First-principles data

Formula; Case; Theory; Remark; Result
pair of neutral Mo and Pb atoms in vacuum; collision treated classically, repulsive wall only, lowest state found, as a function of relative translational energy; scalar-relativistic MP2; not checked against measurements; "momentum-transfer cross section (at 100 eV) 5.73 Å²; momentum-transfer cross section (at 300 eV) 3.65 Å²; momentum-transfer cross section (at 1000 eV) 2.10 Å²; momentum-transfer cross section (at 3000 eV) 1.17 Å²"
pair of neutral Cl and Y atoms in vacuum; collision treated classically, repulsive wall only, lowest state found, as a function of relative translational energy; scalar-relativistic MP2; "not checked against measurements; less sure, as one determinant describes the pair poorly"; "momentum-transfer cross section (at 100 eV) 4.18 Å²; momentum-transfer cross section (at 300 eV) 2.47 Å²; momentum-transfer cross section (at 1000 eV) 1.19 Å²; momentum-transfer cross section (at 3000 eV) 0.569 Å²"
pair of neutral O and Au atoms in vacuum; collision treated classically, repulsive wall only, lowest state found, as a function of relative translational energy; scalar-relativistic PBE0; not checked against measurements; "momentum-transfer cross section (at 100 eV) 2.99 Å²; momentum-transfer cross section (at 300 eV) 1.85 Å²; momentum-transfer cross section (at 1000 eV) 0.971 Å²; momentum-transfer cross section (at 3000 eV) 0.473 Å²"
pair of neutral Li and Al atoms in vacuum; collision treated classically, repulsive wall only, lowest state found, as a function of relative translational energy; scalar-relativistic PBE0; not checked against measurements; "momentum-transfer cross section (at 100 eV) 1.34 Å²; momentum-transfer cross section (at 300 eV) 0.626 Å²; momentum-transfer cross section (at 1000 eV) 0.202 Å²; momentum-transfer cross section (at 3000 eV) 0.0608 Å²"
pair of neutral V and Kr atoms in vacuum; collision treated classically, repulsive wall only, lowest state found, as a function of relative translational energy; scalar-relativistic MP2; "not checked against measurements; less sure, as one determinant describes the pair poorly"; "momentum-transfer cross section (at 100 eV) 4.10 Å²; momentum-transfer cross section (at 300 eV) 2.46 Å²; momentum-transfer cross section (at 1000 eV) 1.26 Å²"
pair of neutral H and Sc atoms in vacuum; collision treated classically, repulsive wall only, lowest state found, as a function of relative translational energy; scalar-relativistic CCSD(T); not checked against measurements; "momentum-transfer cross section (at 100 eV) 0.808 Å²; momentum-transfer cross section (at 300 eV) 0.354 Å²; momentum-transfer cross section (at 1000 eV) 0.106 Å²; momentum-transfer cross section (at 3000 eV) 0.0281 Å²"
an isolated pair of neutral Be and K atoms; lowest electronic state found, classical scattering by the repulsive part of the potential, by centre-of-mass energy; scalar-relativistic CCSD(T); not checked against measurements; "momentum-transfer cross section (at 100 eV) 2.01 Å²; momentum-transfer cross section (at 300 eV) 0.922 Å²; momentum-transfer cross section (at 1000 eV) 0.349 Å²; momentum-transfer cross section (at 3000 eV) 0.123 Å²"
pair of neutral Se and Rh atoms in vacuum; collision treated classically, repulsive wall only, lowest state found, as a function of relative translational energy; scalar-relativistic PBE0; not checked against measurements; "momentum-transfer cross section (at 100 eV) 4.41 Å²; momentum-transfer cross section (at 300 eV) 2.90 Å²; momentum-transfer cross section (at 1000 eV) 1.59 Å²; momentum-transfer cross section (at 3000 eV) 0.837 Å²"